* (001)-oriented MoRu$_{6}$Al$_{5}$ surface (space group Immm, orthorhombic), 19.0 Å film: r²SCAN+D3(BJ) workfunction 4.69 eV
* (100)-oriented BaPdO$_{3}$ surface (space group C2/m, monoclinic), 14.6 Å film: r²SCAN+rVV10 E$_{surf}$ 0.68 J m-2
* LuScS$_{2}$Br$_{2}$, neutral Lu-on-Sc antisite in a sheet, 36-atom cell: HSE06 hybrid DFT IP 7.44 eV
* Ta$_{3}$VCo$_{2}$ (space group Fmm2, orthorhombic): r2SCAN meta-GGA D$_{calc}$ 13.46 g/cm^3, mean nearest-neighbour distance 2.520 Å, a-axis lattice constant 4.904 Å, unit-cell parameter b 8.469 Å, lattice constant c 8.456 Å, mean nearest-neighbour (NN) distance of tantalum for a coordination number of 15 2.927 Å
* BeCdSe$_{2}$ (space group I$\bar{4}$2d, tetragonal): r2SCAN meta-GGA formation energy -0.82 eV/atom
* La$_{3}$Al$_{2}$Sn$_{2}$ (space group Immm, orthorhombic): HSE06 hybrid DFT calculated band gap E$_{g}$ 0.00 eV
* (110)-oriented La$_{3}$CuO$_{6}$ surface (space group P2/m, monoclinic), 6.3 Å film: r2SCAN meta-GGA IP 5.30 eV
* LiBiF4 (space group I41/a), (001) surface, 8.4 Å film: DFT (PBEsol) IP 7.81 eV
* Mg2C (space group Fm-3m), (111) surface, 18.8 Å film: WC calculated minimum direct band gap 0.912 eV
* ordered Hf$_{0.5}$Zr$_{0.5}$Pt$_{6}$Ag (space group I4/mmm, tetragonal): DFT (PBEsol) formation energy -0.56 eV/atom
* RhCu$_{2}$ (space group P$\bar{3}$m1, trigonal): PBEsol+DMFT maximum long-time d-shell magnetic moment in the paramagnetic phase 0.177 Bohr magnetons, highest instantaneous on-site magnetic moment of the d electrons 1.247 Bohr magnetons
* Ca$_{2}$Cu$_{3}$Ge (space group P6$_{3}$/mmc, hexagonal), Si atom occupying a Ge lattice site, 1 in 6: r²SCAN+D3(BJ)-ATM mean density of states in a window of roughly ±0.4 eV centred on E$_{F}$ 0.390 states/eV per atom
* (11$\bar{2}$0)-oriented YAuO$_{2}$ surface (space group R$\bar{3}$m, rhombohedral), 12.4 Å film: DFT (PBEsol) IP 4.35 eV
* Cu$_{3}$AsS$_{4}$ (space group I$\bar{4}$2m, tetragonal), Si atom occupying an As lattice site, 1 in 4: r2SCAN meta-GGA mean density of states in a window of roughly ±0.4 eV centred on E$_{F}$ 0.336 states/eV per atom
* MgScZr, (100) film, about 8 Å thick, with Cd for the outermost Mg: DFT (PBEsol) mean density of states in a window of roughly ±0.2 eV centred on E$_{F}$ 1.052 states/eV per atom
* ScNi2B2C, (100) film, about 8 Å thick (on the ordered crystal's own axes), with Pd for the outermost Ni: DFT (PBEsol) mean nearest-neighbour distance 1.806 Å, thickness excluding van der Waals radii 7.228 Å, minimum distance d$_{min}$ from a substitution site to any atom in the rest of the slab 2.127 Å
* Ti$_{2}$TaAlC$_{2}$ (space group P$\bar{3}$m1, trigonal): HSEsol K$_{0}$ 203 GPa
* TaTi2Cr3P3 (space group Amm2): HSE06 hybrid DFT (remark: doubtful: it includes the strain energy of another functional's geometry) energy relative to the composition-weighted average of TaCrP and TiCrP in their P$\bar{6}$2m forms -39.79 meV per atom
* (001)-oriented YbAu$_{3}$ surface (space group Pmmn, orthorhombic), 5.2 Å film: HSE06 hybrid DFT calculated band gap E$_{g}$ 0.00 eV
* MnNiN$_{2}$ (space group I$\bar{4}$2d, tetragonal), Zn atom occupying a Ni lattice site, 1 in 8: r2SCAN meta-GGA a-axis lattice constant 4.299 Å, lattice constant c 8.437 Å, ⟨d⟩ from the doped site to its 4 NNs 1.977 Å, change in cell volume per atom 1.148 %
* Rh$_{3}$Ni (space group Pm$\bar{3}$m, cubic): DFT (PBEsol) (remark: without LO-TO splitting) highest phonon wavenumber at q = 0 (without LO–TO splitting) 240 cm⁻¹
* half-Heusler TiPtGe (space group F-43m), Ir substituting for Ge, 1 in 8: vdW-DF-C09 (remark: doubtful: the moment doesn't fit the electron count, so bands are partly filled on this k-mesh) M$_{tot}$ per cell 0.553 Bohr magnetons, maximum local spin moment 0.212 Bohr magnetons
* Ba$_{2}$As (space group Fm$\bar{3}$m, cubic): HSE06 hybrid DFT (remark: doubtful: it includes the strain energy of another functional's geometry) formation energy -1.02 eV/atom
* Rh2CuAl8 (space group C2/m), (010) surface, 13.6 Å film: r²SCAN+SOC mean density of states in a window of roughly ±0.2 eV centred on E$_{F}$ 0.260 states/eV per atom